DFT results

PET-OMat-S (machine-learned potential) run on In3GaP2Sb2 [C2/m] (remark: without LO-TO splitting) finished: highest-frequency Γ mode without LO–TO splitting = 190 cm-1
HSE06 hybrid DFT run on Ag2LiAsTe4 [I-4, tetragonal] finished: volume per atom = 31 Å3/atom
WC run on quartz-type GeO2 finished: minimum optical phonon frequency ω_min at the Γ point (imaginary modes negative) = 117.0 cm-1
r2SCAN meta-GGA run on TiMo5AlAg [Pmm2, orthorhombic] (remark: doubtful) finished: electron-phonon resistivity at 300 K = 109 uOhm cm